DFT results

According to PBE0-D3(BJ)//ωB97X-D3(BJ), gaseous RhCp(vtms) (name: (cyclopentadienyl)(vinyltrimethylsilane)rhodium) (remark: not checked against measurements) has a vertical ionization energy of 6.47 eV, an IE_ad of 6.22 eV, an EA_ad (rearranged anion structure) of 0.99 eV and a vertical detachment energy of the rearranged anion of 1.72 eV. According to HSE, a Zn substitutional on Hf in HfSiO4 in I41/amd (charge -1, spin 1/2, about Cs symmetry, nucleus: O with 1 Si at 1.61 Å and 2 Hf at 2.12 to 2.25 Å, 2.67 Å from the atom with the most spin, mean of 2 alike) (remark: this charge is never the stable one) has an oxygen-17 hyperfine interaction tensor eigenvalue closest to zero of 3.48 MHz, a ¹⁷O principal hyperfine coupling constant (middle by magnitude) of 3.73 MHz, a ¹⁷O principal hyperfine coupling constant (largest in magnitude) of -8.81 MHz and an A_iso^core(¹⁷O) of 3.25 MHz. According to r²SCAN+rVV10, the reaction O-H* + O-Pd(hfac)* → (O)2Pd* + Hhfac (later ligand exchange; following O-H* + Pd(hfac)2 → O-Pd(hfac)* + Hhfac; the grafted Pd is bonded to one O and one OH of the surface) on a-SiO2 surface with an areal OH density of 4.1 × 10¹⁴ cm⁻² (simulation cell of area 1.45 nm²) (remark: not checked against measurements; one patch of a glass that a learned potential made) has a reaction energy to separated products at the most favourable site found of 2.89 eV. According to optB86b-vdW, a SnSSe (S-Sn-Se from the bottom) on PtSe2 bilayer sliding from AbC AcB to AbC BaC stacking (anion positions in capital letters, lowest plane first, strained to remove the lattice mismatch) (remark: not checked against measurements; rough, as the gap is nearly or fully closed) has a change in electrostatic potential difference across the slab (vacuum above minus vacuum below) of -241.6 mV and an out-of-plane 2D switchable polarisation (magnitude of ΔPz/2) of 1.070 pC/m.